Calculated properties

| compound | case | theory | remark | result |
|---|---|---|---|---|
| amorphous HfO2 surface with an OH density of 6.7 nm⁻² | reaction O-H* + Hf(NEtMe)4 → O-Hf(NEtMe)3* + HNEtMe (Hf(NEtMe)4 = tetrakis(ethylmethylamido)hafnium) at a full inhibitor layer of bis(dimethylamino)dimethylsilane (bound by SiMe2(NMe2)2 + H* → SiC4H12N* + C2H7N; 1.7 per nm²), cell footprint 1.19 nm², gas pressure set to 10 Pa | transition-state theory on optB88-vdW//r2SCAN+rVV10 | not checked against measurements; a surface atom is drawn up, over an unknown barrier; an unconfirmed saddle; one patch of a glass that a learned potential made; with estimated vibrations | log10 of the net rate per site in s⁻¹ at 150 °C, ignoring competing reactions -10.9; log10 of the net rate per site in s⁻¹ at 250 °C, ignoring competing reactions -9.9; log10 of the net rate per site in s⁻¹ at 350 °C, ignoring competing reactions -9.2 |
| pristine Ru(0001) | reaction SiMe3Cl → SiMe3* + Cl* (SiMe3Cl = chlorotrimethylsilane), cell footprint 1.01 nm², gas pressure set to 10 Pa | transition-state theory on r2SCAN+rVV10 | this method missed its lab check on sticking probabilities; with estimated vibrations | log10 of the net rate per site in s⁻¹ at 150 °C, ignoring competing reactions 3.1; log10 of the net rate per site in s⁻¹ at 250 °C, ignoring competing reactions 2.6; log10 of the net rate per site in s⁻¹ at 350 °C, ignoring competing reactions 2.2; log10 of the net rate per site in s⁻¹ at 450 °C, ignoring competing reactions 1.9 |
| amorphous Al2O3 surface with an OH density of 7.2 nm⁻² | reaction EtSH → SEt* + H* (by S-H scission; EtSH = ethanethiol), cell footprint 1.11 nm², gas pressure set to 10 Pa | transition-state theory on r2SCAN+rVV10 | this method missed its lab check on sticking probabilities; one patch of a glass that a learned potential made; the product can fall back, so it assumes a further step that takes 1 s; the slab has a lower form; with estimated vibrations | log10 of the net rate per site in s⁻¹ at 150 °C, ignoring competing reactions -11.2; log10 of the net rate per site in s⁻¹ at 250 °C, ignoring competing reactions -11.7; log10 of the net rate per site in s⁻¹ at 350 °C, ignoring competing reactions -12.1; log10 of the net rate per site in s⁻¹ at 450 °C, ignoring competing reactions -12.3 |
| β-Si3N4(0001) with 6.0 OH/nm² and 6.0 NH/nm² | reaction N-H* + Mo(C6H6)2 → N-Mo(C6H6)(C6H6·H)*, cell footprint 1.50 nm², gas pressure set to 10 Pa | transition-state theory on HSE06-D3(BJ)//r2SCAN+rVV10 | r2SCAN+rVV10 missed its lab check on sticking probabilities; a higher saddle may lie on the way; a lower path may exist; a structure isn't fully relaxed; from a constrained structure, not a true saddle; its electronic state is in doubt; the path runs on past a lower product; the path was followed in a higher electronic state; the product can fall back, so it assumes a further step that takes 1 s; the saddle may be that of another motion; the slab has a lower form; with estimated vibrations | log10 of the net rate per site in s⁻¹ at 150 °C, ignoring competing reactions -33.9; log10 of the net rate per site in s⁻¹ at 250 °C, ignoring competing reactions -30.1; log10 of the net rate per site in s⁻¹ at 350 °C, ignoring competing reactions -27.4; log10 of the net rate per site in s⁻¹ at 450 °C, ignoring competing reactions -25.5 |
| amorphous SiO2 with a methylated surface, used as a model of SiOCH, having 2.8 Si-CH3 and 1.4 OH per square nanometer | reaction OH* + FC6H4NH2 → C6H5FN* + H2O, cell footprint 1.45 nm², gas pressure set to 10 Pa | transition-state theory on rev-vdW-DF2//r2SCAN+rVV10 | this method missed its lab check on sticking probabilities; one patch of a glass that a learned potential made; the slab may have a lower form; with estimated vibrations | log10 of the net rate per site in s⁻¹ at 150 °C, ignoring competing reactions -12.2; log10 of the net rate per site in s⁻¹ at 250 °C, ignoring competing reactions -10.2; log10 of the net rate per site in s⁻¹ at 350 °C, ignoring competing reactions -8.8; log10 of the net rate per site in s⁻¹ at 450 °C, ignoring competing reactions -7.8 |
| pristine W(110) | reaction [C5H14NSi]* + SiH(NMe2)3 → NMe2* + [C5H14NSi]SiH(NMe2)2* (SiH(NMe2)3 = tris(dimethylamino)silane) at a full inhibitor layer of (dimethylamino)trimethylsilane (bound by SiMe3(NMe2) → SiC5H14N* + ½ H2; 2.0 per nm²), cell footprint 1.48 nm², gas pressure set to 10 Pa | transition-state theory on optB88-vdW//r2SCAN+rVV10 | not checked against measurements; from a constrained structure, not a true saddle; the final products' energy is unknown; with estimated vibrations | log10 of the net rate per site in s⁻¹ at 150 °C, ignoring competing reactions -44.4; log10 of the net rate per site in s⁻¹ at 250 °C, ignoring competing reactions -36.7; log10 of the net rate per site in s⁻¹ at 350 °C, ignoring competing reactions -31.4 |
| hydrogen-passivated Si0.5Ge0.5(100)-(2×1) surface with a single H on every dimer atom | reaction Ge-H* + Ru(tmm)(CO)3 → Ge-Ru(CO)3(tmm·H)* (Ru(tmm)(CO)3 = tricarbonyl(trimethylenemethane)ruthenium), cell footprint 1.22 nm², gas pressure set to 10 Pa | transition-state theory on optB88-vdW//r2SCAN+rVV10 | r2SCAN+rVV10 missed its lab check on sticking probabilities; from a constrained structure, not a true saddle; one random arrangement of the alloy; with estimated vibrations | log10 of the net rate per site in s⁻¹ at 150 °C, ignoring competing reactions -11.7; log10 of the net rate per site in s⁻¹ at 250 °C, ignoring competing reactions -9.6; log10 of the net rate per site in s⁻¹ at 350 °C, ignoring competing reactions -8.2; log10 of the net rate per site in s⁻¹ at 450 °C, ignoring competing reactions -7.2 |
| hydroxylated monoclinic ZrO2(-111), with 4.5 bridging OH per nm² | reaction O-[C4H12NSi]* + MoO2Cl2 → O-MoOCl2(O[C4H12NSi])* at a full inhibitor layer of bis(dimethylamino)dimethylsilane (bound by SiMe2(NMe2)2 + H* → SiC4H12N* + C2H7N; 2.3 per nm²), 1.33 nm² cell, gas at 10 Pa | transition-state theory on r2SCAN+rVV10 | not checked against measurements; from a constrained structure, not a true saddle; the product can fall back, so it assumes a further step that takes 1 s; the reference layer relaxed to a lower form; the top may be a constrained point on the way into the layer; with estimated vibrations | log10 of the net rate per site in s⁻¹ at 250 °C, ignoring competing reactions -16.3; log10 of the net rate per site in s⁻¹ at 400 °C, ignoring competing reactions -15.9; log10 of the net rate per site in s⁻¹ at 550 °C, ignoring competing reactions -15.7 |
| amorphous Ta2O5 surface with an OH density of 4.7 nm⁻² | reaction MoCl5 → MoCl4* + Cl* at a full inhibitor layer of ethanol (bound by EtOH + OH* → C2H5O* + H2O; 4.7 per nm²), less one molecule per cell,, cell footprint 1.27 nm², gas pressure set to 10 Pa | transition-state theory on rev-vdW-DF2//r2SCAN+rVV10 | not checked against measurements; from a constrained structure, not a true saddle; one patch of a glass that a learned potential made; other bonds change too; the product can fall back, so it assumes a further step that takes 1 s; the slab has a lower form; with estimated vibrations | log10 of the net rate per site in s⁻¹ at 250 °C, ignoring competing reactions -13.6; log10 of the net rate per site in s⁻¹ at 400 °C, ignoring competing reactions -13.5; log10 of the net rate per site in s⁻¹ at 550 °C, ignoring competing reactions -13.4 |
| bare TiN(100) | reaction MoCl5 → MoCl4* + Cl* at a full inhibitor layer of butylphosphonic acid (bound by BuPO3H2 → PC4H10O3* + ½ H2; 5.6 per nm²), 1.78 nm² cell, gas at 10 Pa | transition-state theory on r2SCAN+rVV10 | not checked against measurements; a surface atom is drawn up, over an unknown barrier; from a constrained structure, not a true saddle; the adsorbed precursor is ionized, so this holds only at about one per cell; the final products' energy is unknown; with estimated vibrations | log10 of the net rate per site in s⁻¹ at 250 °C, ignoring competing reactions -44.0; log10 of the net rate per site in s⁻¹ at 400 °C, ignoring competing reactions -34.7; log10 of the net rate per site in s⁻¹ at 550 °C, ignoring competing reactions -28.8 |
| a-MoO3 with 4.1 OH/nm² (Mo native oxide model) | reaction O-H* + Hf(NO3)4 → O-Hf(NO3)3* + HNO3, cell footprint 1.46 nm², gas pressure set to 10 Pa | transition-state theory on optB88-vdW//r2SCAN+rVV10 | r2SCAN+rVV10 missed its lab check on sticking probabilities; a structure isn't fully relaxed; one patch of a glass that a learned potential made | log10 of the net rate per site in s⁻¹ at 150 °C, ignoring competing reactions 4.1; log10 of the net rate per site in s⁻¹ at 250 °C, ignoring competing reactions 4.0; log10 of the net rate per site in s⁻¹ at 350 °C, ignoring competing reactions 4.0; log10 of the net rate per site in s⁻¹ at 450 °C, ignoring competing reactions 3.7 |
| bare Mo(110) | reaction RuCp2 → C10H9Ru* + H* (by C-H scission; RuCp2 = bis(cyclopentadienyl)ruthenium), 1.12 nm² cell, gas at 10 Pa | transition-state theory on optB88-vdW//r2SCAN+rVV10 | r2SCAN+rVV10 missed its lab check on sticking probabilities; assumes that the H is carried off; crowded by its periodic images; the adsorbed molecule has a nearly broken bond | log10 of the net rate per site in s⁻¹ at 150 °C, ignoring competing reactions 3.9; log10 of the net rate per site in s⁻¹ at 250 °C, ignoring competing reactions 4.2; log10 of the net rate per site in s⁻¹ at 350 °C, ignoring competing reactions 4.1; log10 of the net rate per site in s⁻¹ at 450 °C, ignoring competing reactions 4.1 |